First-principles data

| compound | symmetry | case | functional | remark | result |
|---|---|---|---|---|---|
| low-density a-InGaZnO4 (ρ = 5.53 g/cm³) | - | Zn atom (bonded to 4 O; 3.35 Å from the defect) at an O vacancy holding two H (charge +2; as one H on metal and a hydroxyl; the missing O was bonded to 4 In; nearest metals In at 2.3 Å, In at 2.3 Å, In at 2.3 Å, In at 2.6 Å and Ga at 3.6 Å) | DFT (r2SCAN) | not checked against measurements; a learned potential made the glass; without the cell's charged background, about 0.2 eV higher per unit of positive charge; with the core hole its sign may differ | initial-state Zn 1s core-level binding energy shift relative to the Zn average in the defect-free film -0.16 eV; initial-state Zn 1s core-level shift (CLS) from the same atom's binding energy in the pristine structure 0.23 eV |
| Al3Sc | Pm-3m | O migration by the interstitial mechanism, under 1 bar each of H2O and H2, as if the solution stayed dilute and no compound formed | RPBE + harmonic transition-state theory on rescaled r2SCAN geometries and vibrations | not checked against measurements; beyond the dilute limit, so only a formal value | base-10 logarithm of the permeability in atoms per meter per second at 100 °C 18.0; base-10 logarithm of the permeability in atoms per meter per second at 400 °C 19.2; base-10 logarithm of the permeability in atoms per meter per second at 800 °C 19.8 |